DFT results

compound; space group; system; theory; remark; result
bare (110)-oriented RuAl surface; -; ordered monolayer of the phosphonic acid C6H7O3P (R-PO(OH)2 → RPO3* + H2, R = phenyl); BEEF-vdW on rev-vdW-DF2 geometries; "not checked against measurements; r2SCAN+rVV10's magnetism here may be an artefact; a small difference, which magnifies errors; at one density or more, the molecules pull a cation off the surface, and may etch it"; reaction energy per added molecule (on going from 3.19 to 3.99 per nm², negative if favourable) 0.4 eV
the reactant complex of the gas-phase ligand exchange HfH3(CH3O) + BH3 → HfH4 + BH2OCH3; -; singlet; r2SCAN-D4//ωB97X-D3(BJ); not checked against measurements; enthalpy at 298 K relative to the separated reactants -249.1 kJ/mol
clean anatase-TiO₂(101) slab; -; "F atom (in C4F6; bonded to C; F-C 1.34 Å; one of 3 alike) of reacted hexafluorobutadiene (rearranged), coverage 0.86 per nm²"; r2SCAN ΔSCF on r2SCAN+rVV10 geometries; "its lab check passed, but had no case like this; other products may be lower"; core-level F 1s binding energy (from the vacuum level of the adsorbate-free surface, calibrated to one measured line) 693.49 eV
GaAl₇N₈; Cm; Gd dopant on an Al site (Gd(Al)), an ordered alloy, on the 2a site with 4 N neighbours at a mean 1.90 Å, in the growth that favours it most, with chemical potentials relative to the elements of -2.37 eV for Gd and -1.98 eV for Al; r2SCAN with HSE06 band edges + a polaron self-interaction correction; "not converged with the cell's size; the guest's 4f shell is frozen; not checked against measurements"; formation energy with Fermi level at valence band top (charge +1) 1.80 eV
a-InGaO (In:Ga = 1:5); -; "O atom (bonded to 3 Ga; 2.99 Å from the defect) (the lower in coupling of 2 such) at an O vacancy holding one H (charge +1; as H on metal; the missing O was bonded to 1 In and 2 Ga; nearest metals Ga at 2.0 Å, In at 2.1 Å, Ga at 3.0 Å, Ga at 3.1 Å and Ga at 3.6 Å)"; DFT-r2SCAN; "such values missed their lab check; a learned potential made the glass"; "quadrupole coupling C_Q of ¹⁷O 5.04 MHz; field-gradient asymmetry η 0.24"
aqueous cleavage of the Si-O bond of Si(CH=CH2)(CH3)2-OSiH3 (a cluster model of a silylated oxide or low-k film) by acid hydrolysis with H3O⁺; -; 3 further explicit waters, etchant at 1 mol/L, direct path with no adduct; ωB97M-V/SMD//B3LYP-D4; "this method missed its lab check; probably too high, as the hydronium must stay beside the bond"; "electronic energy of the reactant complex relative to the separated reactants -33.8 kJ/mol; electronic energy of the transition state relative to the separated reactants (Si-O forms, Si-O breaks and H transfer) 40.5 kJ/mol; electronic energy of the product complex relative to the separated reactants -17.7 kJ/mol"
adsorbate-free Ta(110) surface; -; ordered monolayer of the thiol C11H25NS (R-SH → RS* + ½ H2, R = 11-aminoundecyl), 4.35 molecules per nm², 1 per cell; rev-vdW-DF2; "this kind of calculation missed its lab check; such tilts were far too large"; tilt of the tails from the surface normal 37 degrees
diamond (C); -; substitutional Be adjacent to interstitial H (Be(C)–Hᵢ), in its lowest form at each charge; DFT-HSE06; -; "relaxation volume (charge -1, Fermi level at the valence band top) 5.8 Å³; relaxation volume (charge -1, Fermi level at the conduction band bottom) 4.9 Å³; slope of the formation energy with tensile biaxial strain in the (001) plane (charge -1, Fermi level at the valence band top, minimum over orientations) -319 meV/%; slope of the formation energy with tensile biaxial strain in the (001) plane (charge -1, Fermi level at the valence band top, maximum over orientations) -257 meV/%; slope of the formation energy with tensile strain under uniaxial stress along [110] (charge -1, Fermi level at the valence band top, minimum over orientations) -172 meV/%; slope of the formation energy with tensile strain under uniaxial stress along [110] (charge -1, Fermi level at the valence band top, maximum over orientations) -95 meV/%"
bromellite (BeO); -; Se dopant on an O site (Se(O)); r2SCAN with HSE06 band edges; the host's gap may be too narrow; "transition level above valence band (+2/+1) 1.77 eV; transition level below conduction band (+2/+1) 7.79 eV; transition level above valence band (+1/0) 2.42 eV; transition level below conduction band (+1/0) 7.14 eV"
amorphous multicomponent oxide with In, Ga and Zn cations in a mole ratio of 1:3:6; -; O atom (bonded to 1 Ga and 2 Zn at 1.81 to 1.94 Å), defect-free, quenched sample 5; HSE06 on r2SCAN geometries; "such values missed their lab check; a learned potential made the glass"; quadrupole coupling C_Q of ¹⁷O 5.59 MHz
elementary reaction cyclo[CCHCHCHCH]_ads → cyclo[CCCHCHCH]_ads + H_ads over Al-terminated D023-type ZrAl₃(110); -; -; r2SCAN+rVV10//rev-vdW-DF2; the same calculation in rev-vdW-DF2 missed its lab check; activation barrier from the adsorbed reactant 0.94 eV
monoclinic ZrO2; P21/c; Ge on Zr's site next to Mg on Zr's site, charge -1, spin 1/2, about C1 symmetry, nucleus: Zr with 7 O at 2.05 to 2.31 Å, 3.64 Å from the atom with the most spin; r2SCAN on HSE06 geometries; this charge is never the stable one; "quadrupole coupling eQVzz/h of ⁹¹Zr -30.2 MHz; net spin on the atom (in its Voronoi cell) 0.000 electrons"
adsorbate-free Au(111) surface; -; ordered monolayer of the carboxylic acid C12H25NO2 (R-COOH → RCOO* + ½ H2, R = 11-aminoundecyl), 3.92 molecules per nm², 2 per cell; rev-vdW-DF2; "this kind of calculation missed its lab check; such changes were mostly too negative; without the herringbone reconstruction"; change in work function on coating -0.42 eV
TiN(001)–amorphous ZrO₂–TiN(001) junction with O added at an areal density of 5.2 nm⁻²; -; "O atom (bonded to 3 Zr at 2.07 to 2.23 Å; 0.6 Å from the defect's centre; 4.5 Å into the amorphous ZrO2 from the electrode's outer plane) at an O vacancy (3.9 Å into the amorphous ZrO2 from the electrode's outer plane) in a stack"; LAK ΔSCF on r2SCAN geometries; "atoms' shifts narrowly missed their lab check; one small model of the interface; includes a wider rearrangement of the stack; atoms move off their sites; the defect has rebonded away from its first site; the oxide's binding energies are probably too high"; core-level O 1s binding energy (from the Fermi level, calibrated to one measured line) 530.36 eV
bare Si(001)-(2×1) surface, biaxial strain +3.0%; -; neutral Sn atom on Si's site, 2.51 nm² cell; r2SCAN+rVV10; this method missed its lab check; "segregation energy from the ninth atomic layer to the top atomic layer (negative if favourable) -0.80 eV; segregation energy from the ninth atomic layer to the second atomic layer (negative if favourable) -0.26 eV; segregation energy from the ninth atomic layer to the third atomic layer (between the dimer rows) (negative if favourable) -0.38 eV; segregation energy from the ninth atomic layer to the third atomic layer (under a dimer row) (negative if favourable) -0.04 eV; segregation energy from the ninth atomic layer to the fourth atomic layer (between the dimer rows) (negative if favourable) -0.26 eV; segregation energy from the ninth atomic layer to the fourth atomic layer (under a dimer row) (negative if favourable) 0.17 eV"
the reaction NiCp(NO)* → Ni(NO)* + (Cp)* on Ni/Si-terminated NiSi(111) precovered with 7.8 Ni per nm²; -; 1.16 nm² cell; rev-vdW-DF2; -; "Ni-C distance in the transition state (breaking bond) 2.68 Å; magnitude of the transition state's imaginary frequency (rigid slab) 61 cm-1; net Bader charge on the adsorbate in the transition state -0.65 e; zero-point correction to the forward barrier -0.01 eV"